Simulation summary

formula; symmetry; system; expt.; functional; calculated bandgap [eV]
α-SnS; Pnma, orthorhombic; -; band gap = 1.1 eV (herzenbergite, indirect); rev-vdW-DF2; 0.8
RuFeV₂; Pmma, orthorhombic; superlattice, 2/2 stacking; -; r2SCAN; 0.0
WVTa₄; Pmmm, orthorhombic; superlattice, 2/2 stacking; -; MS-B86bl; 0.0
ordered CaCd₀.₅Zn₀.₅SeS; Pmm2, orthorhombic; superlattice, 1/1 stacking; -; SCAN0; 3.5